Task: estimate the r²SCAN ΔSCF on r²SCAN+rVV10 geometries result for an Al atom (bonded to 2 C, and to N of the surface) of intact adsorbed AlEt3 on pristine AlN (10-10) facet (coverage 1.08 per nm²) (remark: not checked against measurements; partly dissociated, with a bond stretched by over 18%; at best metastable, as a reacted form is lower).
Answer: shift in Al 2p3/2 binding energy from that of Al bonded to 3 C in triethylaluminium vapour -0.74 eV, initial-state part of the Al 2p3/2 shift (relative to Al bonded to 3 C in gaseous AlEt3) 0.66 eV and final-state (screening) part of the Al 2p3/2 shift (relative to Al bonded to 3 C in gaseous AlEt3) -1.40 eV